Computed values

An O atom (bonded to 1 In, 1 Ga and 1 Zn at 1.87 to 2.11 Å) in low-density a-InGaZnO4 model with ρ = 5.24 g·cm⁻³ (defect-free, quenched sample 4) was studied in LAK on r2SCAN geometries (remark: such values missed their lab check; a learned potential made the glass), where its ¹⁷O quadrupole coupling constant (C_Q) equals 4.06 MHz.